Calculated properties

1. SiCl3 adsorbed on Ni-terminated δ-Ni2Si(100) (axes b < a < c) precovered with 7.6 O per nm², 1.05 nm² cell: rev-vdW-DF2 (remark: the surface itself rearranges; the layer rearranges into a higher form than its reference, and a lower one may exist; the layer has a lower arrangement that the search missed; may include a further rebuilding of the surface) adsorbate net charge from Bader charge analysis 0.01 e, work function change upon adsorption, ΔΦ 0.02 eV, wavenumber of the stiffest harmonic adsorbate mode 535 cm-1
2. Si₂H₆ on the clean TiN(111) surface, Ti-terminated, molecularly adsorbed at 1.08 per nm²: r²SCAN+rVV10 (remark: the slab's magnetism is unchecked; the slab's magnetism is probably much exaggerated; at best metastable, as a reacted form is lower in r2SCAN+rVV10; some Bader basins are ill defined) Q_Bader(adsorbate), net -1.19 e
3. CHOH adsorbed on Ru(10-15) precovered with 1.8 (EtCp) per nm², 1.69 nm² cell: rev-vdW-DF2 adsorbate net charge from Bader charge analysis -0.34 e, work function change upon adsorption, ΔΦ 0.12 eV, wavenumber of the stiffest harmonic adsorbate mode 3280 cm-1
4. SiMe3(NMe2) adsorbed on bare anatase TiO2(001), coverage 0.78 per nm², intact: r²SCAN+rVV10 (remark: the clean slab may have lower forms; the real surface's reconstruction is left out) Q_Bader(adsorbate), net 0.16 e, shift in the local vacuum level above the surface upon adsorption -1.04 eV
5. CHCHCHCHC–TiSi₂(131) adsorption system (Strukturbericht C54 substrate, Si/Ti termination, Miller indices in the a < b < c setting): rev-vdW-DF2 adsorbate net charge from Bader charge analysis -2.94 e, work function change upon adsorption at one adsorbate per 1.11 nm² -0.30 eV, wavenumber of the stiffest harmonic adsorbate mode 3084 cm-1
6. CH₃N(CH₂)CH₂CH₂N(ads) on CoSi₂(110) with Co/Si termination: rev-vdW-DF2 adsorbate net charge from Bader charge analysis -1.98 e, work function change upon adsorption at one adsorbate per 1.21 nm² -1.01 eV, wavenumber of the stiffest harmonic adsorbate mode 3035 cm-1
7. Mo(PhEt)2 adsorbed on Mo(110) precovered with 9.1 CO per nm², 1.75 nm² cell, PhEt: ethylbenzene: rev-vdW-DF2 (remark: includes a transfer of charge that depends on the cell, and is probably overstated) adsorbate net charge from Bader charge analysis 0.93 e, work function change upon adsorption, ΔΦ -2.24 eV, wavenumber of the stiffest harmonic adsorbate mode 3123 cm-1
8. IrO(acac) adsorbed on Ir(100), acac: acetylacetonate: rev-vdW-DF2 adsorbate net charge from Bader charge analysis -1.01 e, work function change upon adsorption at one adsorbate per 1.19 nm² -0.82 eV, wavenumber of the stiffest harmonic adsorbate mode 3064 cm-1